Simulation summary

When MnBe2P2 [Pnnm] is calculated with hybrid DFT (HSE06), the calculated electronic band gap is 0.59 eV.